Simulation summary

tetragonal lead titanate, uniaxial [110] strain of +1.6%, laterally clamped by PBEsol → lowest optical phonon at the zone centre (negative if imaginary) 82.62 cm⁻¹
cubic copper tantalum selenide (Cu$_3$TaSe$_4$) (P$\bar{4}$3m, #215), lattice parameters set to Cu$_3$TaS$_4$ values by PBE → lowest optical phonon at the zone centre (negative if imaginary) 73.03 cm⁻¹, mean electronic relative permittivity 7.688, long-wavelength refractive index (mean over directions) 2.773, birefringence (extraordinary less ordinary index) 0.000
rhombohedral CuAlInO$_4$ (R3m, #160) by SevenNet-l3i5 (machine-learned potential) → lowest optical phonon at the zone centre (negative if imaginary) 83.24 cm⁻¹
hexagonal BiMg (P$\bar{6}$m2, #187) by PBEsol → lowest optical phonon at the zone centre (negative if imaginary) 112.0 cm⁻¹
rhombohedral ordered AlAs$_{0.5}$P$_{0.5}$ (R3m, #160) by PBE+D3(BJ) → lowest optical phonon at the zone centre (negative if imaginary) 86.14 cm⁻¹
orthorhombic ZrHfSi$_2$O$_8$ (C222, #21), uniaxial [100] strain of +1%, laterally clamped by PET-OMAD-S (machine-learned potential) → lowest optical phonon at the zone centre (negative if imaginary) 107.9 cm⁻¹
gamma-copper(I) chloride, under biaxial strain of +0.75% in the (110) plane by PBE+D3(BJ) → lowest optical phonon at the zone centre (negative if imaginary) 155.9 cm⁻¹
Ni2CuPb (P3m1) by PET-OMat-S (machine-learned potential) → lowest optical phonon at the zone centre (negative if imaginary) 23.42 cm⁻¹
fluorite-type CoSi2 (Fm-3m), -1.5% biaxial strain in the (110) plane by PET-MAD-S 1.6 (machine-learned potential) → lowest optical phonon at the zone centre (negative if imaginary) 306.0 cm⁻¹
tetragonal NiCoSi$_4$ (P4/mmm, #123) by PBEsol → lowest optical phonon at the zone centre (negative if imaginary) 183.9 cm⁻¹
hexagonal tungsten disulfide (WS$_2$) (P6$_3$/mmc, #194), biaxially strained by +3.6% in the (0001) plane, cell otherwise fixed by GFN1-xTB (tight binding) → lowest optical phonon at the zone centre (negative if imaginary) 19.64 cm⁻¹
trigonal SnTiS$_4$ (P$\bar{3}$m1, #164), under biaxial strain of +1.2% in the (0001) plane by PBE+D3(BJ) → lowest optical phonon at the zone centre (negative if imaginary) 35.04 cm⁻¹